Formula	Symmetry	System	Functional	Remark	Result	observed
YTaW4	F-43m	niobium substitutional on tantalum, substituted fraction x = 1/4	DFT (PBE)	doubtful: it includes the strain energy of another functional's geometry	substitution energy 0.1 eV	-
NbWS4	Cm	sheet, 1 layer	DFT (LDA)	-	work function 6.1 eV	-
Hf3CN2(100) surface	C2/m	slab thickness = 14.6 Å	DFT (PBE)	-	mean distance to the nearest neighbour 2.223 Å; distance between the film's outermost nuclei 12.84 Å; shortest distance between two atoms 2.160 Å	-
AlBN2	-	two-dimensional crystal	DFT (LDA)	-	electron affinity 2.2 eV	-
WMoC(11-20) surface	P3m1	slab thickness = 7.6 Å	DFT (PBEsol)	-	density of states within about 0.2 eV of the Fermi level 0.720 states/eV per atom	-
HgSbSe2S	-	two-dimensional crystal	HSE06@PBE	-	theoretical band gap 1.5 eV	-
ordered Cd0.8Hg0.2S(11-20) surface	R3m	slab thickness = 4.2 Å	DFT (PBE)	-	theoretical band gap 1.9 eV	-
vanadium dioxide(R)	-	nitrogen substitutional on oxygen, substituted fraction x = 1/16	DFT (LDA)	-	density of states within about 0.4 eV of the Fermi level 0.692 states/eV per atom	-
ThS (thorium monosulfide)	Fm-3m	(110) slab, slab thickness = 6.0 Å	DFT (PBEsol)	-	work function 3.1 eV	ThS (Fm-3m): work function 3.4 eV (Richardson value, A = 100 A/cm2K2, thermionic emission)
Sn5SiGe6	P3m1	As substituting for Ge (site 5 of 6), 5.56% As	PBEsol+D3(BJ)	doubtful	net spin moment of the cell 0.001 μB; largest spin moment on one atom 0.000 μB	-
TlI	Cmcm	sheet, 1 layer	DFT (LDA)	-	ionization energy 5.4 eV	TlI (Cmcm): ionisation energy 5.6 eV (p-type)
ordered Sn0.5Si0.5O2	I4_1/amd	-	LAK	doubtful: it includes the strain energy of another functional's geometry	formation energy -2.4 eV/atom	-